{"formula": "ScMoO4F(1 1 0) slab", "sg": "C2/m, no. 12", "case": "film thickness 10.5 Å", "xc": "GGA-PBEsol", "electron affinity (EA) [eV]": 5.00}
{"formula": "SrAgBiSe3(0 1 0) slab", "sg": "P21/m, no. 11", "case": "film thickness 8.4 Å", "xc": "DFT-LDA", "electron affinity (EA) [eV]": 4.14}
{"formula": "In3Al2N2P3", "sg": "Imm2", "case": "(100) surface, 7.5 Å film", "xc": "HSE06 hybrid DFT", "electron affinity (EA) [eV]": 4.08}
{"formula": "Sn3Se4(1 1 0) slab", "sg": "C2/m, no. 12", "case": "film thickness 11.5 Å", "xc": "r2SCAN meta-GGA", "electron affinity (EA) [eV]": 4.91}
{"formula": "CaCuAs(1 1 0) slab", "sg": "I41md, no. 109", "case": "film thickness 7.2 Å", "xc": "DFT-LDA", "electron affinity (EA) [eV]": 3.89}
{"formula": "InGaSSe2", "sg": "R3m, no. 160", "case": "two-dimensional structure, layer number N = 1", "xc": "rev-vdW-DF2", "remark": "doubtful", "electron affinity (EA) [eV]": 4.51}
{"formula": "MgC2", "case": "(110) film, about 14 Å thick", "xc": "HSEsol", "electron affinity (EA) [eV]": 3.81}
{"formula": "CuHgInTe3(0 1 0) slab", "sg": "Cm, no. 8", "case": "film thickness 6.7 Å", "xc": "r2SCAN meta-GGA", "electron affinity (EA) [eV]": 3.96}